rhombohedral YOF, Sr atom occupying an Y lattice site (Sr<sub>Y</sub>) | r²SCAN with HSE06 band edges + a polaron self-interaction correction (remark: a charge may not be stable; this method missed its lab check on levels) | zero-phonon line for electron capture in charge state 0 5.13 eV | lattice reorganization energy λ (e⁻ capture, initial q = 0) 1.26 eV | ⟨ħω⟩ (e⁻ capture, initial q = 0) 44 meV | lower limit of the Huang-Rhys parameter for electron capture at q = 0 28.4 | classical barrier height E<sub>b</sub> for radiationless electron capture at defect charge 0 2.96 eV | 300 K emission peak width (FWHM) for capture of a CBM electron by the 0 charge state 0.67 eV
the reaction OH* → H* + O* on Ru/Si-terminated CsCl-type RuSi(110) precovered with 13.4 O per nm², 0.97 nm² cell | rev-vdW-DF2 (remark: the layer has a lower arrangement that the search missed; the barrier may be too high, as the path starts above the reactants' lowest state; the surface itself rearranges; counts from the reactant's rearranged layer; the top may be too high, as its layer is in a higher form than the reactant's; may include a further rebuilding of the surface) | d<sub>TS</sub>(O-H), breaking bond 1.54 Å | abs(ν<sub>imag</sub>) at the TS, rigid slab 502 cm⁻¹ | net Bader charge of the adsorbate at the transition state -1.12 e | zero-point energy correction to the forward activation energy -0.16 eV
interstitial F in amorphous InGaZnO4, at a site where it rests at charge -1 as a fluoride ion, with F bonded to Zn at 1.98 Å, Zn at 2.10 Å, Zn at 2.28 Å, Fermi level at the conduction band minimum, against ½F2 | DD-PBE0 (remark: a learned potential made the glass; not checked against measurements; one site in one model) | E<sub>form</sub>, charge state -1 -3.93 eV
uncovered (0001) face of ruthenium, band of the bend of CH bonded to two C, Pt and Ru (the 7th highest in wavenumber of 8 such; 2 modes per cell) at the reacting site after the step Pt(MeCp)Me3 → C9H15Pt* + H* (Pt(MeCp)Me3 dissociates at a C-H bond of the ring's methyl), 1.0 nm² supercell | rev-vdW-DF2 (remark: not checked against measurements; the product may have lower forms) | out-of-plane IR intensity per cell 2.0 km/mol
ScAl7N8 (space group Cm), Li on Al's site, an ordered alloy, on the 2a site with 4 N neighbours at a mean 1.91 Å, in the growth that favours it most, with chemical potentials relative to the elements of -0.56 eV for Li and -2.23 eV for Al | r²SCAN with HSE06 band edges (remark: a lower state may be missing; the host itself is unstable; the chemical potentials are unsure; not checked against measurements) | defect formation energy ΔH<sub>D</sub>,q (q = -2, E<sub>F</sub> = E<sub>V</sub>) 7.38 eV | E<sub>form</sub> (E<sub>F</sub> at midgap) 2.03 eV
amorphous mixed oxide of indium, gallium and zinc in the atomic proportions 1:1:2, O atom (neighbours Zn at 1.90 Å (which has 4 O), Zn at 2.02 Å (4 O), In at 2.11 Å (6 O), In at 2.20 Å (6 O)), quenched, defect-free, sample ID 7, 1 eV broadening applied, energy calibrant: measured ZnO peak | LAK with a full core hole on r²SCAN geometries (remark: such values missed their lab check; a learned potential made the glass) | photon energy at which the O K-edge absorption cross section first reaches 0.25 Mb 532.08 eV | absorption-weighted mean photon energy ⟨E⟩ at the O K edge from 528 to 548 eV 538.48 eV | O K-edge XAS peak position (1st of 2 peaks) 533.6 eV | photon energy of O K-edge absorption peak 2 of 2 538.2 eV
isolated slab with 6 metal-atom layers built from bulk ferroelectric Pca21 ZrO<sub>2</sub> in the (001) orientation, NH-for-O substitution on both sides, 2 per side per 27 Å² cell, polar c-axis, sides named by the as-cut polarization direction | one-shot HSE06 on r²SCAN+rVV10 orbitals and geometries (remark: not checked against measurements; the film left that phase as it relaxed, and what it became depends on the search; sensitive to the arrangement of H; the k-mesh can miss a band edge) | electron affinity (EA) on the face with positive polarisation charge 1.16 eV | χ (P⁻ surface) 1.16 eV
bare Si<sub>0.5</sub>Ge<sub>0.5</sub>(100) with buckled dimers (p(2×2)), etch step (*Ge)2(*SiCl)GeCl → (*Ge)2GeCl2 + *Si (Cl moving from its neighbour; once the site has reacted with 1 Cl2), 1.22 nm² supercell | r²SCAN+rVV10 (remark: this method missed its lab check on barriers; one random arrangement of the alloy; other bonds change too; the product isn't quite the equation's) | activation energy of the reverse reaction 1.70 eV
amorphous In-Ga oxide (In:Ga = 2:1), O atom (bonded to 3 In and 1 Ga; 3.31 Å from the defect) at interstitial H (charge +1; as a hydroxyl; nearest metals Ga at 2.4 Å, In at 2.6 Å, Ga at 2.9 Å, In at 2.9 Å and In at 3.1 Å) | DFT (r2SCAN) (remark: such values missed their lab check; a learned potential made the glass; the sign means little, as η is near 1) | ¹⁷O quadrupolar coupling constant C_Q 2.21 MHz | EFG tensor asymmetry 0.99
one He atom on free-standing graphene with a four-atom hole (one C and its three neighbours), physisorbed configuration | r²SCAN+rVV10 | distance d from the membrane midplane 2.55 Å | in-plane offset d<sub>∥</sub> relative to the defect center 0.03 Å | He Bader charge -0.01 e | shortest distance between the guest He and the C atoms of the sheet 3.39 Å | maximum atomic displacement in the sheet 0.00 Å | total magnetization 1 μB
pyridine adsorbed on bare tetragonal W2N(001), of the β-Mo2N type, adsorbed without dissociation, 0.68/nm² | vdW-DF2 (remark: the surface is metastable, as it has a lower form) | closest bonding distance of adsorbate N to surface W 2.14 Å
gaseous Mn(OH)(acac), name: (acetylacetonato)(hydroxo)manganese | G0W0@ωB97X-D3(BJ)//ωB97X-D3(BJ) (remark: not checked against measurements) | binding energy of occupied level 31, counted from the highest, with levels of like energy grouped 16.9 eV | binding energy of occupied level 32, counted from the highest, with levels of like energy grouped 18.0 eV | binding energy of occupied level 33, counted from the highest, with levels of like energy grouped 19.6 eV | binding energy of occupied level 34, counted from the highest, with levels of like energy grouped 22.8 eV | binding energy of occupied level 35, counted from the highest, with levels of like energy grouped 24.1 eV | binding energy of occupied level 36, counted from the highest, with levels of like energy grouped 24.9 eV
uncovered (0001) face of titanium, surface Ti atom (bonded to H and 9 Ti; level with the adsorbate-free surface's top heavy atom; one of 2 alike) beside the adsorbed product of the step N2H4 → NHNH2* + H* (N2H4 dissociates at a bond to H), θ = 0.84 nm⁻² | RPBE ΔSCF on r²SCAN+rVV10 geometries (remark: its lab check passed, but had no case like this; the product may have lower forms) | Ti 2p3/2 binding energy (referenced to the Fermi level, calibrated to one measured line) 453.72 eV | binding energy offset of the titanium 2p3/2 photoemission peak from the substrate's own peak -0.01 eV
reaction Rh(Me-amd)(CO)2* + O* → Rh(Me-amd)(CO)* + CO2* on Rh(111), Me-amd: N,N'-dimethylacetamidinate | harmonic transition-state theory on optB88-vdW//rev-vdW-DF2 (remark: the same calculation in rev-vdW-DF2 missed its lab check on barriers; a ligand is bound by another atom than usual; the saddle is only one stage's, and another may be higher; DFT didn't follow the whole path) | log10 of the forward rate constant in s⁻¹ at 200 °C, per site at unit coverages -2.7 | log10 of the forward rate constant in s⁻¹ at 300 °C, per site at unit coverages 0.2 | log10 of the forward rate constant in s⁻¹ at 400 °C, per site at unit coverages 2.2
hydroxylated monoclinic HfO2(-111), with 2.3 terminal OH and 2.3 bridging OH per nm², F atom (bonded to Ta, and to Hf of the surface; F-Ta 2.05 Å, F-surface Hf 2.13 Å) of intact adsorbed TaF5, coverage 0.76 per nm² | HSE06 ΔSCF on r²SCAN+rVV10 geometries (remark: not checked against measurements; partly dissociated, with a bond stretched by over 18%; a bond of the surface opens) | F 1s binding energy shift with respect to the mean F bonded to Ta in the free TaF<sub>5</sub> molecule (5 atoms) -2.32 eV
gallium zinc oxide (amorphous, 2 Ga per 1 Zn), Ga atom (bonded to 4 O and 1 H; to 4 O without the defect; 1.76 Å from the defect) at an O vacancy with one H 2.8 Å away (charge -1; as H on metal; the missing O was bonded to 2 Ga and 1 Zn; the metals nearest to the vacant site are Ga at 1.5 Å, Ga at 1.5 Å, Zn at 2.6 Å, Ga at 3.5 Å and Zn at 3.5 Å) | DFT (r2SCAN) (remark: not checked against measurements; a learned potential made the glass; metals trap two of the electrons; without the cell's charged background, about 0.2 eV higher per unit of positive charge; with the core hole its sign may differ) | initial-state chemical shift of the Ga 1s binding energy from its mean in the defect-free film -0.34 eV | initial-state contribution to the Ga 1s binding energy shift, referenced to the same atom with no defect present -0.55 eV
CCH<sub>2</sub>CHCCCHCHC* → CCHCHCCCHCHC* + H* on Ir(100) | rev-vdW-DF2 | d<sub>TS</sub>(C-H), breaking bond 1.47 Å | abs(ν<sub>imag</sub>) at the TS, rigid slab 821 cm⁻¹ | net Bader charge of the adsorbate at the transition state -0.94 e | zero-point energy correction to the forward activation energy -0.16 eV
β-Ga<sub>2</sub>O<sub>3</sub>, Li atom occupying a Ga lattice site paired with an In atom occupying a Ga lattice site (Li<sub>Ga</sub>–In<sub>Ga</sub>), charge -2, on the Ga site with 6 O at 1.94 to 2.07 Å, atom: Li with 6 O at 1.97 to 2.29 Å, part of the defect | HSE06 ΔSCF on r²SCAN geometries (remark: such values missed their lab check, which had only other elements) | Li 1s XPS chemical shift vs. Li on the Ga site (q = -2) 0.02 eV
hydroxylated (111)-oriented slab of bixbyite In<sub>2</sub>O<sub>3</sub> with 3.4 bridged OH groups per nm², surface O atom (bonded to H and In, and to Al of the adsorbate; 0.8 Å above the adsorbate-free surface's top heavy atom) beside the adsorbed product of the step O-H* + AlCl3 → O-AlCl2* + HCl, θ = 0.56 nm⁻² | HSE06 ΔSCF on r²SCAN+rVV10 geometries (remark: its lab check passed, but had no case like this; the product may have lower forms) | binding energy E<sub>b</sub> of the oxygen 1s level with respect to the vacuum level of the surface without adsorbates (calibrated to one measured line) 536.62 eV | binding energy offset of the oxygen 1s photoemission peak from the substrate's own peak 2.80 eV
gas-phase reaction Hf(CH3)2Cp2 + Si(OH)3(Si(OH)3) → Hf(Si(OH)3)(CH3)2Cp + Si(OH)3(cyclo[CHCHCHCHCH]), second reactant: a molecular model of an oxygen vacancy, which is an Si-Si bond; surface modeled: silica | PW6B95-D3(BJ)//ωB97X-D3(BJ) (remark: not checked against measurements; the saddle lies below the separated products; another of the model's groups binds in the highest saddle, which may lie too low; part of the path wasn't followed, so the barrier may be higher; a far lower saddle may exist) | ΔH‡(298 K) relative to separated reactants on the singlet surface 123.2 kJ mol⁻¹
F out-diffusion at the Pd(111) surface, areal density 1.7 F nm⁻², outward hop from the lowest-energy site between 2.15 and 4.3 Å deep to the lowest-energy on-surface site | RPBE + harmonic transition-state theory on rescaled rev-vdW-DF2 geometries and vibrations (remark: not checked against measurements; a host atom moved far off its site; the saddle leads to a state with a displaced host atom) | log₁₀[k(200 °C)/s⁻¹] 8.7 | log₁₀[k(300 °C)/s⁻¹] 9.3 | log₁₀[k(400 °C)/s⁻¹] 9.8
the second transition state in the aqueous cleavage of the Si-O bond of Si(OH)3-OSi(CH3)3 (a cluster model of a silylated oxide or low-k film) by acid hydrolysis with H3O⁺, 3 further explicit waters, etchant at 1 mol/L, associative path; at this point: Si-O breaks and H transfer | B3LYP-D4/C-PCM | Si–O distance to the leaving group 2.114 Å | magnitude of the imaginary wavenumber 469 cm⁻¹
unmodified NiAl (110) surface, ordered monolayer of the phosphonic acid C11H25O3P (R-PO(OH)2 → RPO3H* + ½ H2, R = undecyl) | optB88-vdW on rev-vdW-DF2 geometries (remark: not checked against measurements; a small difference, which magnifies errors) | incremental reaction energy per added molecule (3.46 → 4.33 nm⁻², negative if exothermic) -4.4 eV
Ge4Se3S (space group P-1, No. 2), Gd atom occupying a Ge lattice site, an ordered alloy, on the 2i site with 1 S + 2 Se neighbours at a mean 2.53 Å, with chemical potentials relative to the elements of 0 eV for Gd and 0 eV for Ge | r²SCAN+rVV10 with HSE06 band edges + a hydrogenic model with r²SCAN's band mass (remark: not converged with the cell's size; the guest's 4f shell is frozen; not checked against measurements) | defect formation energy ΔH<sub>D</sub>,q (q = 0, E<sub>F</sub> = E<sub>V</sub>) -3.18 eV
amorphous In-Ga-Zn oxide (In:Ga:Zn = 2:3:1), O atom (bonded to 1 In, 2 Ga and 1 Zn at 1.88 to 2.54 Å), defect-free, quenched sample 7 | HSE06 on r²SCAN geometries (remark: such values missed their lab check; a learned potential made the glass) | ¹⁷O quadrupolar coupling constant C_Q -2.18 MHz
thermal ALD of Pt on Pt(111) from Pt(CH2CHCH2)2, then H2O2, doses: 10 Pa for 2 s then 100 Pa for 10 s, with 5 s purges | a mean-field microkinetic model on RPBE//rev-vdW-DF2 (worse than guessing on published processes) (remark: this model missed its lab check; the precursor already loosens a ligand as it lands; the model has no sink for the precursor's carbon, so any that stays limits growth; saturation is unsure, as dense layers rebuild the surface; no growth of Pt, with solid C favoured; that may be false, as this functional puts deposition too far uphill) | net Pt loading per cycle at T = 100 °C 0.00 atoms/nm²
α-cristobalite SiO2(101) with 4.9 single silanols per nm², band of the O-H stretch of OH bonded to Zr (one mode per cell) at the reacting site after the step Zr-O-H* + HfCl4 → Zr-O-HfCl3* + HCl (earlier: ZrCl4 binds at O-H and loses Cl as HCl, then H2O replaces the grafted group's Cl with OH, releasing HCl (three times)), 1.6 nm² cell | DFT (PBEsol) (remark: such values missed their lab check in r2SCAN+rVV10; the product may have lower forms) | harmonic frequency ω 3738 cm⁻¹
hexagonal WC (space group P-6m2, No. 187), Zn atom occupying a W lattice site (Zn<sub>W</sub>), element-rich limits at μ<sub>i</sub> = μ<sub>i</sub>(pure element) or where a vacancy formation energy reaches zero, other compounds neglected | PBEsol on r²SCAN geometries (remark: not checked against measurements) | solution energy of Zn under W-rich conditions, relative to bulk Zn 4.87 eV | solution energy of Zn under C-rich conditions, relative to bulk Zn 4.38 eV
(2×1) Si(100) with Cl on every dimer atom, one each, etch step (*Si)2SiCl2 + Br(g) → (*Si)SiBrCl2 + *Si• (Br• breaking the Si-Si back bond; once the site has reacted with 1 Cl2), surface unit cell of 1.18 nm² | r²SCAN+rVV10 (remark: includes the strain of a crowded layer) | zero-point energy contribution to the activation energy from the adsorbed state -0.01 eV
oxygen vacancy in amorphous Sn–Zn–O (Sn:Zn = 1:1), site average | hybrid DFT (HSE06) (remark: a learned potential made the glass; not checked against measurements; the RPA puts such levels lower in energy; some of its traps are shallow in r2SCAN, and may ionise in a larger cell) | E<sub>CBM</sub> - E(+2/0) 0.01 eV | depth of the ε(+2/0) transition level below the CBM, after any downhill hop at each charge -0.24 eV | +2/0 charge transition level below the conduction-band edge, without any site change between charge states 0.16 eV
4H-SiC, Cl atom occupying a C lattice site paired with an As atom occupying a Si lattice site (Cl<sub>C</sub>–As<sub>Si</sub>), in the hh configuration (C on h, Si on h), M = 0 μB (q = +2) and 1 μB (q = +1), metastable structure at q = +2 | HISS (remark: depends on the cell's size) | mass-weighted structural difference ΔQ = (Σ m<sub>i</sub> ΔR_i²)^½ between charge states +2 and +1 1.48 amu^½ Å | ΔR<sub>max</sub> between charge states +2 and +1 0.26 Å
gallium zinc oxide (amorphous, 5 Ga per 1 Zn), O atom (bonded to 3 Ga; 3.50 Å from the defect) at an O vacancy (charge +2; the missing O was bonded to 3 Ga; nearest metals Ga at 2.2 Å, Ga at 2.5 Å, Ga at 2.6 Å, Ga at 3.1 Å and Zn at 3.1 Å) | DFT (r2SCAN) (remark: such values missed their lab check; a learned potential made the glass) | ¹⁷O quadrupolar coupling constant C_Q 4.91 MHz | EFG tensor asymmetry 0.67